PET-OMat-S (machine-learned potential) predicts that η-Mn₃N₂ (+3% equibiaxial strain in (001), other strain components zero) has a maximum phonon frequency at Γ (simulation cell) of 518.2 cm^-1, an E_strained − E_unstrained of 18.78 meV atom⁻¹ and an average of the two in-plane principal stresses (tension taken as positive) of 9.549 GPa.
rVV10 gives SnS₂ (space group R3̄m) a maximum phonon frequency at Γ (simulation cell) of 316.1 cm^-1.
hybrid DFT (HSE06) predicts that HgPb2I3Cl (space group Cm) (remark: doubtful: it relaxed to a cell whose proportions differ from the given one's by over 8%) has a maximum phonon frequency at Γ (simulation cell) of 146.1 cm^-1 and a HgPb₂Cl₄–HgPb₂I₄ mixing energy (C2/m endmembers as reference) of 5.003 meV atom⁻¹.
PET-OMat-S (machine-learned potential) predicts that Ni₂CaSrSi₂ (space group P4mm) (remark: doubtful: it relaxed to a cell whose proportions differ from the given one's by over 8%) has a maximum phonon frequency at Γ (simulation cell) of 341.7 cm^-1.
BEEF-vdW predicts that PbB₂SO₂F₂ (space group Cm) has a maximum phonon frequency at Γ (simulation cell) of 998.3 cm^-1.
DFT-PBEsol gives HgCd₂MgTe₄ (space group P4̄2m) a maximum phonon frequency at Γ (simulation cell) of 245.7 cm^-1 and a MgCd₃Te₄–MgHg₃Te₄ mixing energy (P4̄3m endmembers as reference) of 1.517 meV atom⁻¹.
DFT (r2SCAN) predicts that PbCaAgNaCl₆ (space group R3) has a maximum phonon frequency at Γ (simulation cell) of 230.4 cm^-1 and a Na₂CaPbCl₆–Ag₂CaPbCl₆ mixing energy (R3 endmembers as reference) of 1.441 meV atom⁻¹.
PET-OMAD-S (machine-learned potential) predicts that Zn₂PdLa₂ (space group C2/m) has a maximum phonon frequency at Γ (simulation cell) of 252.2 cm^-1.